DFT results

Q: What does r2SCAN+D3(BJ)-ATM give for KZrAsO5 (C2/c) (remark: doubtful)?
A: The directional harmonic mean hole mass ⟨1/mh*⟩⁻¹ is 0.787 mₑ.

Q: What does r2SCAN give for Mg3CdHgSeTe4 (Cm)?
A: The directional harmonic mean hole mass ⟨1/mh*⟩⁻¹ is 0.358 mₑ, the max. Γ phonon freq. (computed cell) is 281.4 cm⁻¹ and the alloy formation enthalpy from the Imm2 parent compounds Cd4HgSeTe4 and Mg4HgSeTe4 is -3.387 meV/atom.

Q: What does r2SCAN give for Cs2MgICl3 (Immm)?
A: The directional harmonic mean hole mass ⟨1/mh*⟩⁻¹ is 1.327 mₑ and the max. Γ phonon freq. (computed cell) is 246.0 cm⁻¹.

Task: estimate the PBEsol result for Pb5S4Te (R-3m) (remark: doubtful).
Answer: directional harmonic mean hole mass ⟨1/mh*⟩⁻¹ 0.107 mₑ

Task: estimate the r2SCAN result for Li2RaSiS4 (I-42m).
Answer: directional harmonic mean hole mass ⟨1/mh*⟩⁻¹ 1.099 mₑ

Q: What does LDA give for Y2OS2 (Ibam)?
A: The directional harmonic mean hole mass ⟨1/mh*⟩⁻¹ is 0.435 mₑ.

Task: estimate the BEEF-vdW result for MgGa2GeN4 (I-42m).
Answer: directional harmonic mean hole mass ⟨1/mh*⟩⁻¹ 0.499 mₑ, modulus of rigidity (Hill average) 93.02 GPa, VRH-averaged elastic modulus E 232.8 GPa, C11 235.8 GPa and C12 112.3 GPa

Task: estimate the PBEsol result for SnTiS2Se2 (C2).
Answer: directional harmonic mean hole mass ⟨1/mh*⟩⁻¹ 0.944 mₑ